Computed values

Crystal	Case	Theory	Remark	Reaction energy per additional molecule on increasing the coverage from 4.7 to 5.4 nm⁻² [eV]	Reaction energy per additional molecule on increasing the coverage from 5.4 to 6.1 nm⁻² [eV]
bare W(110) surface	inhibitor layer of butylphosphonic acid (bound by BuPO3H2 → PC4H10O3* + ½ H2), A = 1.48 nm² per cell	r2SCAN+rVV10	this method missed its lab check on layers' densities and losses; its electronic state is in doubt	-2.43	-0.11